{"formula": "interstitial C solute at the (131) twin grain boundary in C54-type TiSi2", "case": "1.37 nm⁻² solute, setting a < b < c", "xc": "PBEsol", "remark": "not checked against measurements", "segregation energy from the same sort of site in bulk TiSi2 (negative if bound) (most stable site) [eV]": -1.21}